Pt$_{3}$Se$_{2}$ [No. 155] | r²SCAN | heat of formation -0.10 eV/atom
NiSe$_{3}$Te [No. 12] | r²SCAN | absorption cross section per particle volume (C$_{abs}$/V) for a small sphere immersed in water, 400 to 700 nm 18 μm²/μm³ | absorption cross section per particle volume (C$_{abs}$/V) for a small sphere immersed in water, 700 to 1350 nm 4.7 μm²/μm³
Ga$_{2}$IrRh [No. 123] | r²SCAN | ⟨ε$_{2}$^inter⟩ (800–2500 nm) 22
Cl$_{6}$PbSn [No. 148] | r²SCAN+rVV10 | computed E$_{g}$ (direct) 3.04 eV | computed SOC-corrected band gap 2.77 eV